Computed values

With r2SCAN, we obtain for the (100) face of rock-salt GaN a surface energy of 1.10 J/m².